Computed values

Within r2SCAN, AlSb (F-43m) (shear plane (111), shear direction [11-2], remaining stresses zero) is found to have a ΔV/V<sub>0</sub> at shear strain γ = 42% of -6.7 % and a ΔV/V<sub>0</sub> at shear strain γ = 45.5% of -7.9 %.
An ordered substitutional alloy with Sc occupying 1/8 of the Ga sites in GaN (P6<sub>3</sub>mc) (wurtzite, charge-neutral Ga<sub>7</sub>ScN<sub>8</sub> supercell, space group P3m1, uniaxial tension along [0001], other stress components relaxed) was studied in r2SCAN, where its volumetric strain at a tensile strain of 12.9% equals 8.7 %, its volumetric strain at a tensile strain of 13.3% equals 9.1 % and its volumetric strain at a tensile strain of 15% equals 10.8 %.
Within r2SCAN, Ag<sub>3</sub>Sn (Pmmn) (Strukturbericht D0_a, b < c < a setting, shearing along [001] on (010), other stresses held at zero) is found to have a ΔV/V<sub>0</sub> at shear strain γ = 1.4% of 0.0 %, a ΔV/V<sub>0</sub> at shear strain γ = 3.5% of 0.1 %, a ΔV/V<sub>0</sub> at shear strain γ = 7% of 0.2 %, a ΔV/V<sub>0</sub> at shear strain γ = 8.8% of 0.3 %, a ΔV/V<sub>0</sub> at shear strain γ = 9.6% of 0.4 % and a ΔV/V<sub>0</sub> at shear strain γ = 10.5% of 0.5 %.
Co (Fm-3m) (shear plane (111), shear direction [1-10], remaining stresses zero) was studied in PBEsol, where its ΔV/V<sub>0</sub> at shear strain γ = 17.5% equals 0.9 %.
Within PBEsol, CoFe (Pm-3m) (stretched along [111], otherwise unconstrained) (remark: past the first instability in PBEsol) is found to have a volumetric strain at a tensile strain of 35% of 16.5 %.
ZnO (P6<sub>3</sub>mc) (B4 structure, stretched in the [2-1-10] direction, other stresses relaxed to a constant 2 GPa hydrostatic tension, stress and strain as increments from the hydrostatic state) was studied in r2SCAN, where its volumetric strain at a tensile strain of 1% equals 0.3 %, its volumetric strain at a tensile strain of 2.5% equals 0.6 %, its volumetric strain at a tensile strain of 5% equals 1.1 %, its volumetric strain at a tensile strain of 7.5% equals 1.3 %, its volumetric strain at a tensile strain of 10% equals 1.4 % and its volumetric strain at a tensile strain of 12.5% equals 1.2 %.
BeSe (F-43m) (stretched along [100], otherwise unconstrained) was studied in r2SCAN (remark: past the first instability in r2SCAN), where its volumetric strain at a tensile strain of 45% equals 35.6 %, its volumetric strain at a tensile strain of 47.5% equals 38.3 %, its volumetric strain at a tensile strain of 50% equals 41.0 %, its volumetric strain at a tensile strain of 52.5% equals 43.7 %, its volumetric strain at a tensile strain of 55% equals 46.2 % and its volumetric strain at a tensile strain of 57.5% equals 48.6 %.
Within r2SCAN, CaO (Fm-3m) (stretched along [111], otherwise unconstrained) is found to have a volumetric strain at a tensile strain of 15% of 10.9 % and a volumetric strain at a tensile strain of 17.5% of 13.1 %.
Within r2SCAN, NiAl (Pm-3m) (stretched along [221], otherwise unconstrained) (remark: past the first instability in r2SCAN) is found to have a volumetric strain at a tensile strain of 25% of 12.9 %.
An ordered alloy with N on 1 of 8 P sites in InP (F-43m) (neutral In8P7N cell of symmetry F-43m, in tension along [111], other stresses relaxed) was studied in r2SCAN, where its volumetric strain at a tensile strain of 1% equals 0.5 %, its volumetric strain at a tensile strain of 2.5% equals 1.4 %, its volumetric strain at a tensile strain of 5% equals 2.9 %, its volumetric strain at a tensile strain of 7.5% equals 4.4 %, its volumetric strain at a tensile strain of 8.8% equals 5.3 % and its volumetric strain at a tensile strain of 10% equals 6.3 %.
Within r2SCAN, BaF2 (Fm-3m) (fluorite-type structure, in shear on (111) along [11-2], other stresses relaxed) (remark: past the peak, where the crystal may have given way; past the first instability in r2SCAN) is found to have a ΔV/V<sub>0</sub> at shear strain γ = 35.9% of 5.8 %.
Ti<sub>2</sub>AlC (P6<sub>3</sub>/mmc) (MAX phase, uniaxial tension along [10-10], all other stress components relaxed) was studied in r2SCAN, where its volumetric strain at a tensile strain of 1% equals 0.7 %, its volumetric strain at a tensile strain of 2.5% equals 1.6 %, its volumetric strain at a tensile strain of 5% equals 3.3 %, its volumetric strain at a tensile strain of 7.5% equals 5.0 %, its volumetric strain at a tensile strain of 10% equals 6.6 % and its volumetric strain at a tensile strain of 12.5% equals 8.2 %.
MgAl2O4 (Fd-3m) (spinel structure, in shear on (111) along [1-10], other stresses relaxed) was studied in r2SCAN, where its ΔV/V<sub>0</sub> at shear strain γ = 1.4% equals 0.0 %, its ΔV/V<sub>0</sub> at shear strain γ = 3.5% equals 0.0 %, its ΔV/V<sub>0</sub> at shear strain γ = 7% equals -0.1 %, its ΔV/V<sub>0</sub> at shear strain γ = 10.5% equals -0.3 %, its ΔV/V<sub>0</sub> at shear strain γ = 14% equals -0.6 % and its ΔV/V<sub>0</sub> at shear strain γ = 17.5% equals -1.0 %.
BAs (F-43m) ((111)[11-2] shear at a constant hydrostatic pressure of 8 GPa, other stress components relaxed, stress and strain relative to the hydrostatic state) was studied in r2SCAN, where its ΔV/V<sub>0</sub> at shear strain γ = 21% equals -0.4 %, its ΔV/V<sub>0</sub> at shear strain γ = 24.5% equals -0.7 %, its ΔV/V<sub>0</sub> at shear strain γ = 28% equals -1.1 %, its ΔV/V<sub>0</sub> at shear strain γ = 31.5% equals -1.4 %, its ΔV/V<sub>0</sub> at shear strain γ = 35% equals -1.9 % and its ΔV/V<sub>0</sub> at shear strain γ = 38.5% equals -2.2 %.
MoP (P-6m2) (WC-type structure, in shear on (10-10) along [-12-10], other stresses relaxed) was studied in r2SCAN, where its ΔV/V<sub>0</sub> at shear strain γ = 21% equals 0.6 %, its ΔV/V<sub>0</sub> at shear strain γ = 22.8% equals 0.6 % and its ΔV/V<sub>0</sub> at shear strain γ = 24.5% equals 0.6 %.
HfSi<sub>2</sub> (Cmcm) (C49 (axes c < a < b), relaxed uniaxial tension in the [010] direction) was studied in r2SCAN, where its volumetric strain at a tensile strain of 1% equals 0.6 %, its volumetric strain at a tensile strain of 2.5% equals 1.5 %, its volumetric strain at a tensile strain of 5% equals 2.9 %, its volumetric strain at a tensile strain of 7.5% equals 4.4 %, its volumetric strain at a tensile strain of 10% equals 5.8 % and its volumetric strain at a tensile strain of 12.5% equals 7.3 %.